Computed values

compound & system & functional & remark & result \\
\hline
non-crystalline InGaZnO4 formed by cooling at 270 kelvin per picosecond & Zn atom (bonded to 4 O and 1 H; to 4 O without the defect; 2.10 Å from the defect) at interstitial H (charge -1; as H on metal; nearest metals In at 1.8 Å, Zn at 2.1 Å, In at 2.8 Å, Ga at 3.1 Å and Zn at 3.3 Å) & r²SCAN & such values missed their lab check; a learned potential made the glass; usually not the lowest form at this charge; includes a lasting rearrangement of the glass; the sign means little, as η is near 1 & quadrupole coupling C_Q of ⁶⁷Zn -24.5 MHz; field-gradient asymmetry η 0.97 \\
a-In–Ga–Zn–O with cation ratio In:Ga:Zn = 1:3:6 & Zn atom (bonded to 4 O; 2.47 Å from the defect) at an O vacancy holding two H (charge +2; as one H on metal and a hydroxyl; the missing O was bonded to 1 Ga and 3 Zn; nearest metals Ga at 1.8 Å, Zn at 2.1 Å, Zn at 2.3 Å, Zn at 2.8 Å and Zn at 3.3 Å) & r²SCAN & such values missed their lab check; a learned potential made the glass; the structure isn't a minimum in HSE06 & quadrupole coupling C_Q of ⁶⁷Zn -28.4 MHz; field-gradient asymmetry η 0.89 \\
a-In–Ga–Zn–O with cation ratio In:Ga:Zn = 2:1:3 & Zn atom (bonded to 4 O; to 5 O without the defect; 3.79 Å from the defect) at an O vacancy holding one H (charge -1; as H on metal; the missing O was bonded to 2 In and 1 Zn; nearest metals Zn at 1.8 Å, In at 2.1 Å, In at 2.3 Å, In at 3.3 Å and In at 3.4 Å) & r²SCAN & such values missed their lab check; a learned potential made the glass; metals trap two of the electrons, and in HSE06 such forms are almost never as stable as charge +1; includes a lasting rearrangement of the glass & quadrupole coupling C_Q of ⁶⁷Zn -24.3 MHz; field-gradient asymmetry η 0.26 \\
a-In–Ga–Zn–O with cation ratio In:Ga:Zn = 4:2:3 & Zn atom (bonded to 4 O at 1.92 to 2.05 Å), sample 4, generated by quenching, no defect introduced & r²SCAN & such values missed their lab check; a learned potential made the glass & quadrupole coupling C_Q of ⁶⁷Zn 25.5 MHz; field-gradient asymmetry η 0.65 \\
amorphous In-Ga-Zn oxide (In:Ga:Zn = 1:3:2) & Zn atom (bonded to 4 O at 1.92 to 2.01 Å), defect-free, quenched sample 4 & r²SCAN with semicore states & such values missed their lab check; a learned potential made the glass & quadrupole coupling C_Q of ⁶⁷Zn 15.3 MHz \\
amorphous In-Ga-Zn oxide (In:Ga:Zn = 3:1:2) & Zn atom (bonded to 5 O; 3.46 Å from the defect) at an O vacancy holding one H (charge +1; as H on metal; the missing O was bonded to 3 In; nearest metals In at 2.1 Å, In at 2.2 Å, In at 2.6 Å, Zn at 3.3 Å and Zn at 3.5 Å) & LAK on r²SCAN geometries & such values missed their lab check; a learned potential made the glass & quadrupole coupling C_Q of ⁶⁷Zn 6.7 MHz \\
a-In–Ga–Zn–O with cation ratio In:Ga:Zn = 3:1:1 & Zn atom (bonded to 4 O at 1.91 to 2.02 Å), sample 2, generated by quenching, no defect introduced & LAK on r²SCAN geometries & such values missed their lab check; a learned potential made the glass; the sign means little, as η is near 1 & quadrupole coupling C_Q of ⁶⁷Zn -14.1 MHz \\
amorphous In-Zn oxide (In:Zn = 2:1) & Zn atom (bonded to 4 O; 2.76 Å from the defect) (the higher in coupling of 2 such) at an O vacancy holding two H (charge +2; as one H on metal and a hydroxyl; the missing O was bonded to 2 In and 2 Zn; nearest metals In at 2.0 Å, Zn at 2.1 Å, In at 2.7 Å, Zn at 3.3 Å and Zn at 3.4 Å) & r²SCAN & such values missed their lab check; a learned potential made the glass & quadrupole coupling C_Q of ⁶⁷Zn 21.5 MHz; field-gradient asymmetry η 0.49 \\
a-In–Ga–Zn–O with cation ratio In:Ga:Zn = 2:1:1 & Zn atom (bonded to 4 O; to 5 O without the defect; 3.72 Å from the defect) at an O vacancy holding one H (charge +1; as H on metal; the missing O was bonded to 1 In, 1 Ga and 1 Zn; nearest metals Zn at 1.7 Å, In at 2.1 Å, Ga at 2.5 Å, Ga at 3.0 Å and Zn at 3.6 Å) & HSE06 on r²SCAN geometries & such values missed their lab check; a learned potential made the glass; includes a lasting rearrangement of the glass & quadrupole coupling C_Q of ⁶⁷Zn -22.8 MHz \\
a-In–Ga–Zn–O with cation ratio In:Ga:Zn = 5:1:3 & Zn atom (bonded to 4 O; 3.83 Å from the defect) at an O vacancy (charge +2; the missing O was bonded to 2 In and 2 Zn; nearest metals Zn at 2.3 Å, In at 2.6 Å, Zn at 2.8 Å, In at 2.8 Å and Ga at 3.1 Å) & HSE06 on r²SCAN geometries & such values missed their lab check; a learned potential made the glass; includes a lasting rearrangement of the glass & quadrupole coupling C_Q of ⁶⁷Zn -31.0 MHz \\
a-In–Ga–Zn–O with cation ratio In:Ga:Zn = 1:1:4 & Zn atom (bonded to 5 O at 1.94 to 2.46 Å), sample 4, generated by quenching, no defect introduced & HSE06 on r²SCAN geometries & such values missed their lab check; a learned potential made the glass & quadrupole coupling C_Q of ⁶⁷Zn -24.4 MHz \\
a-InZnO (In:Zn = 1:1) & Zn atom (bonded to 5 O at 1.98 to 2.30 Å), sample 2, generated by quenching, no defect introduced & r²SCAN with semicore states & such values missed their lab check; a learned potential made the glass; the sign means little, as η is near 1 & quadrupole coupling C_Q of ⁶⁷Zn 15.0 MHz \\
a-In–Ga–Zn–O with cation ratio In:Ga:Zn = 1:2:1 & Zn atom (bonded to 5 O at 1.97 to 2.33 Å), sample 3, generated by quenching, no defect introduced & HSE06 on r²SCAN geometries & such values missed their lab check; a learned potential made the glass & quadrupole coupling C_Q of ⁶⁷Zn 23.4 MHz \\
a-In–Ga–Zn–O with cation ratio In:Ga:Zn = 1:4:1 & Zn atom (bonded to 5 O; to 4 O without the defect; 3.94 Å from the defect) at an O vacancy holding two H (charge +2; as one H on metal and a hydroxyl; the missing O was bonded to 1 In and 2 Ga; nearest metals Ga at 1.6 Å, Ga at 2.0 Å, In at 2.6 Å, Ga at 3.2 Å and Ga at 3.3 Å) & r²SCAN & such values missed their lab check; a learned potential made the glass & quadrupole coupling C_Q of ⁶⁷Zn -21.5 MHz; field-gradient asymmetry η 0.43 \\
amorphous In-Zn oxide (In:Zn = 1:2) & Zn atom (bonded to 4 O; 2.19 Å from the defect) at an O vacancy (charge +2; the missing O was bonded to 3 In and 2 Zn; nearest metals Zn at 2.2 Å, In at 2.4 Å, In at 2.4 Å, Zn at 2.4 Å and In at 2.6 Å) & LAK on r²SCAN geometries & such values missed their lab check; a learned potential made the glass; the sign means little, as η is near 1 & quadrupole coupling C_Q of ⁶⁷Zn -12.5 MHz \\
amorphous In-Ga-Zn oxide (In:Ga:Zn = 2:2:1) & Zn atom (bonded to 3 O; to 4 O without the defect; 3.48 Å from the defect) at interstitial H (charge -1; as a hydroxyl; nearest metals In at 2.5 Å, Zn at 2.5 Å, In at 2.9 Å, Zn at 3.0 Å and In at 3.2 Å) & HSE06 on r²SCAN geometries & such values missed their lab check; a learned potential made the glass; metals trap two of the electrons, and in HSE06 such forms are almost never as stable as charge +1; includes a lasting rearrangement of the glass & quadrupole coupling C_Q of ⁶⁷Zn 24.8 MHz \\